When a free-standing (111) film of 4 cation layers cut from polar orthorhombic (Pca21) HfO2 (polar axis c, with 4 H2O taken up on each face and 1 × (H⁺ taken off on the positive face and H⁺ added on the negative face) per 45 Å² cell) is calculated with r²SCAN on r²SCAN+rVV10 geometries (remark: not checked against measurements; some molecules are loosely bound and turn easily; sensitive to the arrangement of H), the vacuum level on the side the polarization points toward minus that on the opposite side is 0.85 eV.